DFT results

LuTlPI (R3m), -3.6% biaxial strain in the (0001) plane, other dimensions held by PBE+D3 => computed direct band gap 2.306 eV